Simulation summary

According to r²SCAN, LaNi₂Bi₂ intermetallic (space group P4/nmm) has a small-sphere absorption in water over the 400–700 nm range of 16 μm²/μm³ and a small-sphere absorption in water over the 700–1350 nm range of 7.0 μm²/μm³.
According to r²SCAN, Sc₂MoRu₃ intermetallic (space group Cmmm) has a small-sphere absorption in water over the 400–700 nm range of 9.1 μm²/μm³ and a small-sphere absorption in water over the 700–1350 nm range of 3.2 μm²/μm³.
At the r²SCAN level, the yttrium platinum antimonide Y₅Pt₂Sb (space group I4/mcm) shows a small-sphere absorption in water over the 400–700 nm range of 21 μm²/μm³ and a small-sphere absorption in water over the 700–1350 nm range of 6.3 μm²/μm³.
According to r²SCAN, Ni₆Ca₂SiP (space group R3̄m) has a small-sphere absorption in water over the 400–700 nm range of 25 μm²/μm³ and a small-sphere absorption in water over the 700–1350 nm range of 5.2 μm²/μm³.
According to r²SCAN, the strontium platinum zinc silicide SrPtZnSi₂ (space group I4̄m2) has a small-sphere absorption in water over the 400–700 nm range of 14 μm²/μm³ and a small-sphere absorption in water over the 700–1350 nm range of 10 μm²/μm³.
According to r²SCAN, the thulium copper arsenide TmCuAs₂ (space group P4/nmm) has a small-sphere absorption in water over the 400–700 nm range of 16 μm²/μm³ and a small-sphere absorption in water over the 700–1350 nm range of 5.9 μm²/μm³.
At the r²SCAN level, LaYPd₄ intermetallic (space group Cmcm) shows a small-sphere absorption in water over the 400–700 nm range of 14 μm²/μm³ and a small-sphere absorption in water over the 700–1350 nm range of 7.0 μm²/μm³.
According to r²SCAN, Hf2Fe3Ru (space group P63/mmc) has a small-sphere absorption in water over the 400–700 nm range of 11 μm²/μm³ and a small-sphere absorption in water over the 700–1350 nm range of 3.5 μm²/μm³.
At the r²SCAN level, ordered Hf₁.₅Zr₁.₅In (space group Pmmm) shows a small-sphere absorption in water over the 400–700 nm range of 16 μm²/μm³ and a small-sphere absorption in water over the 700–1350 nm range of 4.2 μm²/μm³.
At the r²SCAN level, the scandium manganese indium carbide Sc₂MnInC (space group P4/mmm) shows a small-sphere absorption in water over the 400–700 nm range of 14 μm²/μm³ and a small-sphere absorption in water over the 700–1350 nm range of 5.8 μm²/μm³.
At the r²SCAN level, the lanthanum molybdenum carbide La₂Mo₂C₃ (space group C2/m) shows a small-sphere absorption in water over the 400–700 nm range of 17 μm²/μm³ and a small-sphere absorption in water over the 700–1350 nm range of 5.5 μm²/μm³.
At the r²SCAN+rVV10 level, CaZnBi intermetallic (space group C2/m) shows a small-sphere absorption in water over the 400–700 nm range of 8.4 μm²/μm³ and a small-sphere absorption in water over the 700–1350 nm range of 1.9 μm²/μm³.
At the r²SCAN level, the calcium iridium silicide Ca₃Ir₂Si₃ (space group Cmcm) shows a small-sphere absorption in water over the 400–700 nm range of 23 μm²/μm³ and a small-sphere absorption in water over the 700–1350 nm range of 8.4 μm²/μm³.
At the r²SCAN level, the lanthanum copper silicide La₂CuSi₃ (space group Fmmm) shows a small-sphere absorption in water over the 400–700 nm range of 14 μm²/μm³ and a small-sphere absorption in water over the 700–1350 nm range of 4.8 μm²/μm³.
At the r²SCAN level, TiMnCoRh intermetallic (space group F4̄3m) shows a small-sphere absorption in water over the 400–700 nm range of 7.2 μm²/μm³ and a small-sphere absorption in water over the 700–1350 nm range of 3.6 μm²/μm³.
According to r²SCAN, ScMg₂Pt₃ intermetallic (space group P4/mmm) has a small-sphere absorption in water over the 400–700 nm range of 24 μm²/μm³ and a small-sphere absorption in water over the 700–1350 nm range of 4.5 μm²/μm³.